Simulation summary

clean MgO(100) surface, surface Mg atom (bonded to 5 O, and to N of the adsorbate; 0.2 Å above the adsorbate-free surface's top heavy atom; one of 3 alike) beside intact adsorbed Hf(NMe2)4, at a coverage of 0.71/nm² by r2SCAN ΔSCF on r2SCAN+rVV10 geometries (remark: its lab check passed, but had no case like this; its calibration, in a metal, may not carry over) => core-level Mg 2p3/2 binding energy (from the vacuum level of the adsorbate-free surface, calibrated to one measured line) 53.51 eV